Calculations on the reaction Rh(MeCp)(chd)* + O* → Rh(chd)* + cyclo[C(CH3)(O)CHCHCHCH]* on Rh(211) precovered with 7.9 O per nm² (1.78 nm² cell, chd: 1,3-cyclohexadiene) with harmonic transition-state theory on RPBE//rev-vdW-DF2 (remark: the layer rearranges into a higher form than its reference, and a lower one may exist; an adsorbate's ring lies on the surface, and has nearly left its metal; the barrier may be too high, as the path starts above the reactants' lowest state; the barrier may be too low, as DFT didn't follow the whole path; DFT didn't follow the whole path; may be too fast, as any rise to the separated fragments isn't counted) yield a log10 of the forward reaction rate per site in s⁻¹ at unit coverages and 200 °C of -11.9, a log10 of the forward reaction rate per site in s⁻¹ at unit coverages and 300 °C of -7.6 and a log10 of the forward reaction rate per site in s⁻¹ at unit coverages and 400 °C of -4.7.

Calculations on the reaction MoCp(CO)2* → Mo(CO)2* + (Cp)* on Mo(110) precovered with 11.4 O per nm² (1.75 nm² cell) with harmonic transition-state theory on r2SCAN+rVV10//rev-vdW-DF2 (remark: the same calculation in rev-vdW-DF2 missed its lab check on clean surfaces' barriers; the layer has a lower arrangement that the search missed; the barrier may be far too high, as the path may not begin at the reactant's lowest pose; the surface itself rearranges; the layer rearranges into a higher form than its reference, and a lower one may exist; the saddle is mainly another motion than the bond's breaking) yield a log10 k$_{f}$(200 °C) in s⁻¹ of -22.0, a log10 k$_{f}$(300 °C) in s⁻¹ of -15.6 and a log10 k$_{f}$(400 °C) in s⁻¹ of -11.1.